Computed values

compound & space group & system & functional & result \\
\hline
ordered Ga$_{0.5}$In$_{0.5}$Sb & #216 & - & PET-OMAD-S (machine-learned potential) & formation energy from the elements -0.08 eV atom⁻¹ \\
titanium niobium nitride (Ti$_4$NbN$_5$) & #12 & uniaxially strained by +2% along [100], zero transverse strain & PET-OMAD-S (machine-learned potential) & strain energy 4.850 meV/atom; uniaxial stress σ (positive in tension) 7.929 GPa \\
WMoN2 & Imm2 & +2.4% uniaxial strain along [010] & PBE & electronic DOS in a window of about ±0.4 eV centered on the Fermi energy 0.567 states/eV per atom; strain energy 9.798 meV/atom; uniaxial stress σ (positive in tension) 12.72 GPa \\
ScSiGeNbO$_8$ & #119 & - & SevenNet-l3i5 (machine-learned potential) & bulk modulus 209 GPa \\